CaLa₃Pt₂Si₂ [P1̄, no. 2]
functional: rev-vdW-DF2
remark: doubtful: it includes the strain energy of another functional's geometry
heat of formation: -0.85 eV/atom

In5As2Sb3 [Imm2]
functional: PET-OMAD-S (machine-learned potential)
incompressibility: 46 GPa